Simulation summary

At the LAK with a full core hole on r2SCAN geometries level, an O atom (of a hydroxyl; neighbours Ga at 1.95 Å (which has 5 O), In at 2.14 Å (6 O); H at 0.982 Å; 0.98 Å from the defect) at interstitial H (charge +1; as a hydroxyl; nearest metals Ga at 2.3 Å, Ga at 2.7 Å, In at 2.8 Å, Zn at 2.9 Å and In at 3.0 Å) in melt-quenched amorphous InGaZnO4 (quench rate 3 K/ps) (1 eV broadening, energy scale calibrated to ZnO's measured peak) (remark: not checked against measurements; a learned potential made the glass; includes a lasting rearrangement of the glass) shows an O K-edge absorption intensity at the top of peak 1 of 2 (as a cross section) of 0.83 Mb and a X-ray absorption cross-section σ at the 2nd of 2 O K-edge peaks of 1.37 Mb.